Calculated properties

Compound  Symmetry  Case  Functional  Result
Sc<sub>2</sub>NS  P6<sub>3</sub>/mmc, no. 194  -  LAK  DOS within ~0.2 eV of E<sub>F</sub> 0.394 states/eV per atom
Ta6MoRh  Cmmm  on the lattice of V6MoRh  r2SCAN  λ<sub>e</sub>-ph 0.245; mean free path of electrons at room temperature 16.29 nm
LaPb2  I41/amd  -  WC  computed band-gap energy 0.00 eV
NiPtAg<sub>2</sub>O<sub>4</sub>  P2/m, no. 10  +1.5% uniaxial deformation along [010]  BEEF-vdW  strain-induced change in total energy 1.611 meV atom⁻¹; uniaxial stress (tension positive) 2.655 GPa